{"formula": "Sc(Me-amd)3 adsorbed on Sc/Si-terminated ScSi(010) (axes c < a < b)", "case": "Me-amd: N,N'-dimethylacetamidinate", "xc": "rev-vdW-DF2", "length of the longest C-C bond within the adsorbed species [angstrom]": 1.51}
{"formula": "In replacing Si near the interface of an amorphous SiO2 layer on amorphous InGaZnO4", "case": "1.4 Å from interface 1 in a-SiO2, coordinated by 4 O", "xc": "DFT-r2SCAN", "remark": "one site in one model; the same calculation in HSE06 missed its lab check", "thermodynamic transition level ε(0/-1) relative to the valence band maximum of amorphous InGaZnO4 [eV]": 0.00}
{"formula": "the aqueous cleavage of the Ge-H bond of GeH2(SiH3)-H (a cluster model of SiGe) by OH⁻ with N(CH3)4⁺", "case": "3 further explicit waters, etchant at 1 mol/L, its parts already together, direct path with no adduct", "xc": "LC-ωPBE-D3(BJ)/SMD//B3LYP-D4", "remark": "this method missed its lab check; no saddle was found, so a constrained structure stands in for it", "free energy of TS1 (forming Ge-O, breaking Ge-H) relative to isolated reactants at 25 °C [kJ/mol]": 119.3}
{"formula": "SiHCl(NH2)2 + NH3 → SiH(NH2)3 + HCl TS (protolysis, gas phase)", "case": "elementary reaction 1 of 2 in the spin-singlet route", "xc": "ωB97X-D3(BJ)", "silicon–chlorine distance for the bond that the reaction cleaves [angstrom]": 2.91, "MBO(Si–Cl) for the bond broken during the reaction": 0.26, "hydrogen–nitrogen distance for the bond that the reaction cleaves [angstrom]": 1.06, "MBO(H–N) for the bond broken during the reaction": 0.82, "distance between the Si and N atoms that become bonded in the reaction [angstrom]": 1.87, "Si–N Mayer BO (bond made in the reaction)": 0.78}
{"formula": "amorphous Ga-Zn oxide (Ga:Zn = 2:1)", "case": "O atom (bonded to 2 Ga and 1 Zn; 3.90 Å from the defect) at an O vacancy holding one H (charge +1; as H on metal; the missing O was bonded to 2 Ga and 1 Zn; nearest metals Ga at 1.9 Å, Zn at 2.0 Å, Ga at 2.5 Å, Ga at 2.5 Å and Zn at 3.5 Å)", "xc": "LAK on r²SCAN geometries", "remark": "such values missed their lab check; a learned potential made the glass; includes a lasting rearrangement of the glass", "oxygen-17 quadrupolar coupling C_Q [MHz]": 4.77}
{"formula": "non-crystalline ZnSnO3", "case": "reaction Sn-O + NH3 → Sn-NH2 + H-O of one molecule with one Sn-O bond, attack at Sn in 6-fold O coordination, breaking a typical 2.06 Å bond to O, which has 2 Zn and 2 Sn nearest neighbors and bond angles of 91°, 98° and 104° with that bond", "xc": "r²SCAN on r²SCAN+rVV10 geometries", "remark": "the same calculation in r2SCAN+rVV10 missed its lab check on reaction energies; a learned potential made the glass; other bonds change too; the search is unsure in glasses with a metal; the attacked bond doesn't fully break; includes a lasting rearrangement of the glass", "ΔE_rxn (vs. free molecule + empty glass, negative = favourable) [eV]": 1.72}
{"formula": "gas-phase oxidative addition Ir(C2H4)Cp + CH4 → IrH(C2H4)(CH3)Cp", "xc": "CCSD(T)//ωB97X-D3(BJ)", "remark": "the same calculation in ωB97M-V missed its lab check on activation energies; its basis overbinds saddles with such heavy atoms, so the barrier is probably too low", "enthalpy of the singlet transition state for step 2 of 2 relative to the separated reactants at 298 K [kJ/mol]": -35.9}
{"formula": "amorphous GaZnO_x (Ga/Zn = 1/1)", "case": "O atom (bonded to 2 Ga and 2 Zn; 3.12 Å from the defect) at an O vacancy holding two H (charge 0; as two H on metals; the missing O was bonded to 1 Ga and 2 Zn; nearest metals Ga at 1.8 Å, Zn at 2.0 Å, Zn at 2.1 Å, Zn at 2.8 Å and Zn at 3.7 Å)", "xc": "HSE06 on r²SCAN geometries", "remark": "such values missed their lab check; a learned potential made the glass", "oxygen-17 quadrupolar coupling C_Q [MHz]": -2.52}
{"formula": "reaction cyclo[CH(SiI3)CHCHCHCH]* → (Cp)* + SiI3* on Si-terminated ZrSi2(021) (axes c < a < b)", "xc": "optB88-vdW//rev-vdW-DF2", "remark": "not checked against measurements", "ΔE of reaction with adsorbates at infinite separation [eV]": -0.59}
{"formula": "alpha-Al2O3", "sg": "R-3c", "case": "Hf on Al's site next to Hf on Al's site, charge 0, spin 1, about Ci symmetry, nucleus: O with 2 Al at 1.77 to 1.86 Å and 2 Hf at 2.07 to 2.11 Å, 2.07 Å from the atom with the most spin, mean of 2 alike", "xc": "DFT-HSE06", "remark": "the ground state is unsure", "¹⁷O hyperfine coupling (Axx + Ayy + Azz)/3 [MHz]": 2.37, "anisotropic ¹⁷O hyperfine coupling constant b (A∥ = a + 2b) [MHz]": 2.23, "Voronoi atomic spin population ρ [electrons]": 0.110, "local s-channel spin population (PAW-sphere projection) [electrons]": -0.001, "site-projected net spin of p character (PAW sphere) [electrons]": 0.014}
{"formula": "magnesium aluminum oxide spinel", "sg": "Fd-3m, no. 227", "case": "W_Mg", "xc": "r²SCAN with HSE06 band edges", "remark": "spin-orbit coupling matters here, and is left out; less sure for a partly filled d or f shell; the host's gap may be too narrow", "transition level ε(+2/+1) measured from the VBM [eV]": 4.50, "transition level ε(+2/+1) measured down from the CBM [eV]": 2.68, "transition level ε(+1/0) measured from the VBM [eV]": 5.44, "transition level ε(+1/0) measured down from the CBM [eV]": 1.74}
{"formula": "non-crystalline AlF3", "case": "ligand transfer F* + AlH(CH3)2 → H* + AlF(CH3)2, which hands H to a top Al atom (originally bonded to 5 F), cell area 1.39 nm²", "xc": "RPBE//r²SCAN+rVV10", "remark": "not checked against measurements; one site of one small amorphous model", "adsorption energy of the reactant in the initial state, negative when bound [eV]": -1.03, "ΔE_rxn (separated reactants → separated products) [eV]": -0.24, "reaction energy with products still adsorbed, relative to the separated reactants [eV]": -0.80, "ΔE_des of the gaseous product [eV]": 0.57}
{"formula": "F/NH-terminated a-Si3N4 (4.3 F/nm², 4.3 NH/nm²)", "case": "etch step (*N)2(*NH)SiF + HF(g) + HF(g) → (*N)(*NH)SiF2 + *NH + HF(g) (HF breaking the Si-N back bond (to *N), with a second HF as the proton's relay), Si site, starting coordination 1 F (1.59 Å) + 3 N (1.69, 1.80, 1.84 Å), rupture of the 1.80 Å bond, lateral cell area 1.16 nm²", "xc": "r²SCAN+rVV10", "remark": "one patch of a glass that a learned potential made; one site of one small amorphous model; the surface is metastable, as it has a lower form", "position of the slab's highest filled level prior to reaction, with the vacuum level set to zero [eV]": -6.24, "LUMO level of the slab before the etch step (E_vac = 0) [eV]": -2.20, "difference in outward supercell dipole between the transition state and the starting surface (TS minus surface) [e Å]": -0.38, "partial atomic charge (Hirshfeld) of the reacting N in the transition structure [e]": -0.25}
{"formula": "reaction SiH3CH3* → SiH2CH3* + H* on Si-terminated NbSi2(10-12) precovered with 3.9 N(CH3)2 per nm²", "case": "A = 1.53 nm²", "xc": "harmonic transition-state theory on r²SCAN+rVV10//rev-vdW-DF2", "remark": "the same calculation in rev-vdW-DF2 missed its lab check on clean surfaces' barriers; an adsorbed state may be short-lived; the layer rearranges into a higher form than its reference, and a lower one may exist", "log10 of the forward rate coefficient in s⁻¹ at 200 °C": 9.8, "log10 of the forward rate coefficient in s⁻¹ at 300 °C": 9.9, "log10 of the forward rate coefficient in s⁻¹ at 400 °C": 10.1}
{"formula": "gas-phase reaction MoCl5 + CH3CH2OH → Mo(CH3CH2O)Cl4 + HCl", "xc": "ωB97X-D3(BJ)", "length of the newly formed Mo–O bond in the first product [angstrom]": 1.76, "Mayer bond order between the newly bonded Mo and O atoms in the first product": 1.20, "partial atomic charge (Hirshfeld) on Mo in product 1 [e]": 0.72, "length of the new hydrogen–chlorine bond in the second reaction product [angstrom]": 1.28, "BO_Mayer(H–Cl) of the new bond in product 2": 0.99}
{"formula": "gas-phase H/Cl exchange between tungstenocene dihydride and TiCl4, forming Cp2WHCl and TiHCl3", "xc": "transition-state theory with Eckart tunneling on PBE0-D3(BJ)//ωB97X-D3(BJ)", "remark": "not checked against measurements", "decadic logarithm of the reaction rate constant in cm³ per molecule per second at 100 °C in the high-pressure limit": -26.6, "decadic logarithm of the reaction rate constant in cm³ per molecule per second at 200 °C in the high-pressure limit": -24.3, "decadic logarithm of the reaction rate constant in cm³ per molecule per second at 300 °C in the high-pressure limit": -22.7, "decadic logarithm of the reaction rate constant in cm³ per molecule per second at 400 °C in the high-pressure limit": -21.6}